Simulation summary

Ru(0001)-(2×2) with 0.25 ML of O in hcp sites, C atom (bonded to O and 3 C) of intact adsorbed tBuOH, adsorbed at an areal density of 0.99/nm² by PBEsol ΔSCF on r²SCAN+rVV10 geometries (remark: its lab check passed, but had no case like this; the hole is probably overscreened in this small cell) => BE(C 1s) relative to the Fermi edge with single-line experimental calibration 286.61 eV
amorphous SiO₂ bearing 4.1 silicon-bound CH₃ groups per square nanometer, C atom (in a molecule with no bond to the surface; bonded to 3 H and C; one of 4 alike) of intact adsorbed Si(OEt)4, adsorbed at an areal density of 0.69/nm² by PBEsol ΔSCF on r²SCAN+rVV10 geometries (remark: its lab check passed, but had no case like this; one small patch, and a learned potential made the glass) => C 1s core-level binding energy (CLBE, from the surface's pre-adsorption vacuum level, aligned to one measured peak) 289.27 eV
bare α-Al2O3(0001), C atom (bonded to 3 H and C; one of 2 alike) of intact adsorbed iPrOH, coverage 0.73 per nm² by r²SCAN ΔSCF on r²SCAN+rVV10 geometries => C 1s core-level binding energy (CLBE, from the surface's pre-adsorption vacuum level, aligned to one measured peak) 290.43 eV
amorphous HfO2 with 6.7 OH per nm², C atom (bonded to 3 H and Al; C-Al 1.95 Å) of intact adsorbed AlMe2Cl, coverage 0.84 per nm² by r²SCAN ΔSCF on r²SCAN+rVV10 geometries (remark: its lab check passed, but had no case like this; one small patch, and a learned potential made the glass) => C 1s core-level binding energy (CLBE, from the surface's pre-adsorption vacuum level, aligned to one measured peak) 287.45 eV
Si(100)-(2×1), with one OH and one H on each dimer, and every OH on the same side of the row, C atom (in C5H8O2; bonded to 2 C and O) of reacted acetylacetone (enol) (inserted into a surface Si-Si bond), coverage 0.85 per nm² by PBEsol ΔSCF on r²SCAN+rVV10 geometries (remark: other products may be lower) => C 1s core-level binding energy (CLBE, from the surface's pre-adsorption vacuum level, aligned to one measured peak) 290.66 eV
am-InGaZnO₄ with a surface OH concentration of 6.9 per nm², C atom (in CH4GaO; bonded to 3 H and Ga) of the adsorbed product of the step O-GaMe2* + H2O → O-GaMe(OH)* + CH4 (earlier: GaMe3 binds at O-H and loses Me as CH4), adsorbed at an areal density of 0.86/nm² by r²SCAN ΔSCF on r²SCAN+rVV10 geometries (remark: its lab check passed, but had no case like this; one small patch, and a learned potential made the glass; the surface is metastable, as it has a lower form; the product may have lower forms) => C 1s core-level binding energy (CLBE, from the surface's pre-adsorption vacuum level, aligned to one measured peak) 289.45 eV
adsorbate-free Mo (110) facet, C atom (in CO; bonded to O, and to 3 Mo of the surface) of the adsorbed product of the step W(CO)6 → W(CO)5* + CO*, adsorbed at an areal density of 0.89/nm² by PBEsol ΔSCF on r²SCAN+rVV10 geometries (remark: its lab check passed, but had no case like this; the product may have lower forms) => BE(C 1s) relative to the Fermi edge with single-line experimental calibration 284.74 eV
Ir(111), with a quarter layer of O in fcc hollows (2×2), C atom (bonded to H and 2 C, and to Ir of the surface) of intact adsorbed acetylacetone (enol), coverage 0.98 per nm² by r²SCAN ΔSCF on r²SCAN+rVV10 geometries (remark: its lab check passed, but had no case like this; a bond of the surface opens) => BE(C 1s) relative to the Fermi edge with single-line experimental calibration 283.33 eV
gaseous butane, C atom (bonded to 3 H and C; one of 2 alike), molecule in vacuo by r²SCAN ΔSCF on r²SCAN+rVV10 geometries => C 1s BE (vs. E_vac, one-point calibration to experiment) 290.47 eV, shift in C 1s core ionisation energy relative to carbon attached to 4 H in CH₄ gas -0.37 eV, initial-state component of the C 1s binding energy shift with respect to C coordinated by 4 H atoms in gaseous CH₄ 0.15 eV, final-state component ΔE_final of the C 1s shift from C bonded to 4 H in CH₄ gas -0.52 eV
OH-terminated anatase TiO₂(001) (4.7 terminal OH nm⁻²), C atom (in C9H21O6Ti; bonded to H, O and 2 C; one of 2 alike) of the adsorbed product of the step O-Ti(OiPr)3* + O3 → O-Ti(OiPr)2(OCMe2-OOOH)* (earlier: Ti(OiPr)4 binds at O-H and loses OiPr as iPrOH), adsorbed at an areal density of 0.78/nm² by r²SCAN ΔSCF on r²SCAN+rVV10 geometries (remark: its lab check passed, but had no case like this; the real surface's full reconstruction is left out; the product may have lower forms) => C 1s core-level binding energy (CLBE, from the surface's pre-adsorption vacuum level, aligned to one measured peak) 291.29 eV